* methyl-functionalized amorphous SiO2 representing SiOCH (Si-CH3 density 2.8 nm⁻², OH density 1.4 nm⁻²) after the surface reaction O-H* + MoF6 → O-MoF5* + HF, H2 adsorbed, 1.45 nm² cell: transition-state theory on HSE06-D3(BJ)//r2SCAN+rVV10 (remark: not checked against measurements; one patch of a glass that a learned potential made; the slab may have a lower form) Arrhenius activation energy for molecular desorption (250 °C) 0.03 eV, base-10 logarithm of the rate constant for desorption of the intact molecule in s⁻¹ at 150 °C 12.0, base-10 logarithm of the rate constant for desorption of the intact molecule in s⁻¹ at 250 °C 12.1, base-10 logarithm of the rate constant for desorption of the intact molecule in s⁻¹ at 350 °C 12.1, base-10 logarithm of the rate constant for desorption of the intact molecule in s⁻¹ at 450 °C 12.1